DFT results

According to HSE06-D3(BJ)//r2SCAN+rVV10, the reaction O-Co(iPr-amd)* + HCOOH → O-Co(O2CH)* + HiPr-amd (co-reactant's ligand exchange; following O-H* + Co(iPr-amd)2 → O-Co(iPr-amd)* + HiPr-amd; the grafted Co is bonded to one O and one OH of the surface; iPr-amd = N,N'-diisopropylacetamidinato) on α-cristobalite SiO₂(101) surface with a single-silanol density of 4.9 nm⁻² (1.63 nm² cell) (remark: r2SCAN+rVV10 missed its lab check on barriers; a lower path may exist; the reference surface isn't in its lowest form; the reference surface relaxed to a lower form) has an activation energy from the adsorbed state of 0.17 eV, a TS energy vs. separated reactants of -0.54 eV, a ΔE‡_rev (adsorbed products) of 0.82 eV and a max(Ej − Ei) over all states i and later states j of the reaction path, including the desorbed state of 1.65 eV.